compound & space group & system & functional & remark & result \\
\hline
hexagonal lanthana & - & pair made of a Zr-on-La substitution and an Al-on-La substitution, charge -1 & r2SCAN meta-GGA & such values missed their lab check, which had only other elements & average change in lanthanum 3d binding energy from its perfect-crystal value for 2 atoms 3.3 Å from the defect center (initial-state approximation) -0.05 eV; average change in lanthanum 3d binding energy from its perfect-crystal value for 2 atoms 3.4 Å from the defect center (initial-state approximation) 0.02 eV; initial-state La 3d core-level binding energy shift relative to the pristine crystal for an atom 4.8 Å from the defect center 0.12 eV \\
rhombohedral LAO & R$\bar{3}$c & pair made of an O-site vacancy and a Mg-on-Al substitution, charge +1 & r2SCAN meta-GGA & such values missed their lab check, which had only other elements & initial-state La 3d core-level binding energy shift relative to the pristine crystal for an atom 3.9 Å from the defect center 0.23 eV \\